First-principles data

Q: What does LAK ΔSCF on r²SCAN geometries give for a Ga atom (with a share of the trapped electrons; neighbours O at 1.84, 1.91 and 2.00 Å; nearest metal Ga at 2.52 Å; 1.21 Å from the defect) at an O vacancy (charge 0; the missing O was bonded to 2 Ga and 1 Zn; nearest metals Ga at 1.2 Å, Ga at 1.6 Å, Zn at 2.5 Å, Ga at 3.1 Å and Ga at 3.3 Å) in amorphous Ga-Zn oxide (Ga:Zn = 5:1) (remark: not checked against measurements; a learned potential made the glass)?
A: The ΔEB(Ga 2p) with respect to the pristine-film Ga average is -0.42 eV.